Calculated properties

Task: estimate the MS0 result for Pd_Hf⁰ in Hf₃PdNiAuAl₃ (space group P3, trigonal) (relative to the pure elements, supercell of 27 atoms) (remark: doubtful: it includes the strain energy of another functional's geometry).
Answer: E_f 0.93 eV

Q: What does PET-MAD-S 1.6 (machine-learned potential) give for the (001) surface plane of AuBiAs (space group P2₁3, cubic) (slab thickness = 9.8 Å)?
A: The γ_surf is 0.44 J m-2.